When RaMnF4 (space group Cmc21) is calculated with r²SCAN+U shifted to the HSE06 gap, the long-wavelength refractive index is 1.54, the ε∞ is 2.38, the index of refraction at 589 nm is 1.55, the birefringence Δn at long wavelengths is 0.014, the optical anisotropy Δn (589 nm) is 0.015 and the Abbe number Vd is 78. We ran r²SCAN shifted to the HSE06 gap on ZrSr₂F₈ (space group I4̄2m, tetragonal) and found that its long-wavelength refractive index is 1.48, its ε∞ is 2.18, its index of refraction at 589 nm is 1.49, its birefringence Δn at long wavelengths is 0.000, its optical anisotropy Δn (589 nm) is 0.000 and its Abbe number Vd is 90. We ran r²SCAN shifted to the HSE06 gap on rhombohedral lanthanum tungsten nitride and found that its long-wavelength refractive index is 3.25, its ε∞ is 10.6, its index of refraction at 589 nm is 3.73, its birefringence Δn at long wavelengths is 0.360, its optical anisotropy Δn (589 nm) is 0.514 and its direct optical absorption onset E_onset at 1 μm⁻¹ is 2.33 eV. We ran r²SCAN+U+rVV10 shifted to the HSE06 gap on Co(OH)F (cobalt fluoride hydroxide) (space group R3m, rhombohedral) and found that its long-wavelength refractive index is 1.60, its ε∞ is 2.55, its index of refraction at 589 nm is 1.61, its birefringence Δn at long wavelengths is 0.031, its optical anisotropy Δn (589 nm) is 0.036 and its Abbe number Vd is 56. We ran r²SCAN shifted to the HSE06 gap on PuSr₃Ba₃O₈ (space group R3̄m, rhombohedral) and found that its long-wavelength refractive index is 1.82, its ε∞ is 3.32, its index of refraction at 589 nm is 1.85, its birefringence Δn at long wavelengths is 0.040, its optical anisotropy Δn (589 nm) is 0.050 and its Abbe number Vd is 33. We ran r²SCAN+U shifted to the HSE06 gap on CrMgLiF₆ (space group P3̄1c, trigonal) and found that its long-wavelength refractive index is 1.48, its ε∞ is 2.20, its index of refraction at 589 nm is 1.49, its birefringence Δn at long wavelengths is 0.017, its optical anisotropy Δn (589 nm) is 0.018 and its Abbe number Vd is 79. When Ga₂BaTe₄ (space group I422, tetragonal) is calculated with r²SCAN+rVV10 shifted to the HSE06 gap, the long-wavelength refractive index is 2.77, the ε∞ is 7.66, the index of refraction at 589 nm is 3.20, the birefringence Δn at long wavelengths is 0.279, the optical anisotropy Δn (589 nm) is 0.369 and the direct optical absorption onset E_onset at 1 μm⁻¹ is 2.32 eV. We ran r²SCAN+U shifted to the HSE06 gap on NaLiMnO3 (space group C2/m) and found that its long-wavelength refractive index is 2.15, its ε∞ is 4.63, its index of refraction at 589 nm is 2.26, its birefringence Δn at long wavelengths is 0.185, its optical anisotropy Δn (589 nm) is 0.228 and its Abbe number Vd is 14. When V₃CaO₈ (space group C2/m, monoclinic) is calculated with r²SCAN+U shifted to the HSE06 gap, the long-wavelength refractive index is 2.09, the ε∞ is 4.37, the index of refraction at 589 nm is 2.17, the birefringence Δn at long wavelengths is 0.067, the optical anisotropy Δn (589 nm) is 0.091 and the direct optical absorption onset E_onset at 1 μm⁻¹ is 3.12 eV. We ran r²SCAN shifted to the HSE06 gap on Cs2CO3 (space group P63/mmc) and found that its long-wavelength refractive index is 1.60, its ε∞ is 2.57, its index of refraction at 589 nm is 1.62, its birefringence Δn at long wavelengths is 0.093, its optical anisotropy Δn (589 nm) is 0.099 and its Abbe number Vd is 57. We ran r²SCAN+rVV10 shifted to the HSE06 gap on C12H9BrCl3NO (space group P-1) and found that its long-wavelength refractive index is 1.80, its ε∞ is 3.23, its index of refraction at 589 nm is 1.84, its birefringence Δn at long wavelengths is 0.233, its optical anisotropy Δn (589 nm) is 0.261 and its Abbe number Vd is 22. We ran r²SCAN shifted to the HSE06 gap on PaPdKS₃ (space group Cmcm, orthorhombic) and found that its long-wavelength refractive index is 2.73, its ε∞ is 7.44, its index of refraction at 589 nm is 3.47, its birefringence Δn at long wavelengths is 0.663, its optical anisotropy Δn (589 nm) is 1.994 and its direct optical absorption onset E_onset at 1 μm⁻¹ is 1.90 eV. We ran r²SCAN shifted to the HSE06 gap on Cd₃SrO₄ (space group Cmmm, orthorhombic) and found that its long-wavelength refractive index is 2.18, its ε∞ is 4.74, its index of refraction at 589 nm is 2.37, its birefringence Δn at long wavelengths is 0.015, its optical anisotropy Δn (589 nm) is 0.020 and its direct optical absorption onset E_onset at 1 μm⁻¹ is 2.21 eV. We ran r²SCAN+rVV10 shifted to the HSE06 gap on ZnNa₄As₂ (space group R3̄m, rhombohedral) and found that its long-wavelength refractive index is 2.46, its ε∞ is 6.04, its index of refraction at 589 nm is 2.92, its birefringence Δn at long wavelengths is 0.584, its optical anisotropy Δn (589 nm) is 0.915 and its direct optical absorption onset E_onset at 1 μm⁻¹ is 1.86 eV. We ran r²SCAN+rVV10 shifted to the HSE06 gap on Sr₂SiSe₄ (space group Ama2, orthorhombic) and found that its long-wavelength refractive index is 2.29, its ε∞ is 5.23, its index of refraction at 589 nm is 2.39, its birefringence Δn at long wavelengths is 0.046, its optical anisotropy Δn (589 nm) is 0.052 and its Abbe number Vd is 16. We ran r²SCAN shifted to the HSE06 gap on NpLi₄S₅ (space group I4/m, tetragonal) and found that its long-wavelength refractive index is 2.85, its ε∞ is 8.15, its index of refraction at 589 nm is 3.07, its birefringence Δn at long wavelengths is 0.105, its optical anisotropy Δn (589 nm) is 1.498 and its direct optical absorption onset E_onset at 1 μm⁻¹ is 1.64 eV. We ran r²SCAN+rVV10 shifted to the HSE06 gap on ordered Hg₀.₂Cd₀.₈Se (space group R3m, rhombohedral) and found that its long-wavelength refractive index is 2.66, its ε∞ is 7.08, its index of refraction at 589 nm is 2.68, its birefringence Δn at long wavelengths is 0.044, its optical anisotropy Δn (589 nm) is 0.092 and its direct optical absorption onset E_onset at 1 μm⁻¹ is 1.01 eV. We ran r²SCAN+rVV10 shifted to the HSE06 gap on PuSmK₂Te₄ (space group P2/m, monoclinic) and found that its long-wavelength refractive index is 2.44, its ε∞ is 5.94, its index of refraction at 589 nm is 2.74, its birefringence Δn at long wavelengths is 0.217, its optical anisotropy Δn (589 nm) is 0.485 and its direct optical absorption onset E_onset at 1 μm⁻¹ is 1.99 eV. When NdCe₂Tl₃S₆ (space group C2/m, monoclinic) is calculated with r²SCAN+rVV10 shifted to the HSE06 gap, the long-wavelength refractive index is 2.35, the ε∞ is 5.52, the index of refraction at 589 nm is 2.45, the birefringence Δn at long wavelengths is 0.002, the optical anisotropy Δn (589 nm) is 0.004 and the direct optical absorption onset E_onset at 1 μm⁻¹ is 2.80 eV. We ran r²SCAN+rVV10 shifted to the HSE06 gap on AuBiSrTe₃ (space group P2₁/m, monoclinic) and found that its long-wavelength refractive index is 3.58, its ε∞ is 12.8, its index of refraction at 589 nm is 4.82, its birefringence Δn at long wavelengths is 0.148, its optical anisotropy Δn (589 nm) is 0.815 and its direct optical absorption onset E_onset at 1 μm⁻¹ is 1.62 eV. We ran r²SCAN shifted to the HSE06 gap on Mg₃(AsO₄)₂ (trimagnesium diarsenate) (space group I4̄, tetragonal) and found that its long-wavelength refractive index is 1.71, its ε∞ is 2.91, its index of refraction at 589 nm is 1.72, its birefringence Δn at long wavelengths is 0.036, its optical anisotropy Δn (589 nm) is 0.037 and its Abbe number Vd is 58. We ran r²SCAN+rVV10 shifted to the HSE06 gap on CaNaCs₂Br₅ (space group Cmc2₁, orthorhombic) and found that its long-wavelength refractive index is 1.70, its ε∞ is 2.89, its index of refraction at 589 nm is 1.73, its birefringence Δn at long wavelengths is 0.018, its optical anisotropy Δn (589 nm) is 0.020 and its Abbe number Vd is 36. When AlBiGeO₅ (space group C2/c, monoclinic) is calculated with r²SCAN shifted to the HSE06 gap+SOC, the long-wavelength refractive index is 2.10, the ε∞ is 4.40, the index of refraction at 589 nm is 2.17, the birefringence Δn at long wavelengths is 0.067, the optical anisotropy Δn (589 nm) is 0.065 and the Abbe number Vd is 21. We ran r²SCAN+rVV10 shifted to the HSE06 gap on CeBaNa₂Cl₈ (space group P2/m, monoclinic) and found that its long-wavelength refractive index is 1.92, its ε∞ is 3.68, its index of refraction at 589 nm is 2.26, its birefringence Δn at long wavelengths is 0.054, its optical anisotropy Δn (589 nm) is 0.184 and its direct optical absorption onset E_onset at 1 μm⁻¹ is 1.99 eV.